CaPdAl4 [Cmcm] by r2SCAN => main component Vzz of the EFG tensor at Ca 2.21 ×10²¹ V/m², EFG asymmetry parameter η at the Ca site 0.01, size of the Ca NMR quadrupolar coupling CQ 2.18 MHz, highest nuclear quadrupole resonance frequency of calcium 0.466 MHz, main component Vzz of the EFG tensor at Pd 2.58 ×10²¹ V/m², EFG asymmetry parameter η at the Pd site 0.42
La8Co3 [R-3] by r2SCAN => main component Vzz of the EFG tensor at Co -4.94 ×10²¹ V/m², EFG asymmetry parameter η at the Co site 0.69, size of the Co NMR quadrupolar coupling CQ 50.1 MHz, highest nuclear quadrupole resonance frequency of cobalt 10.2 MHz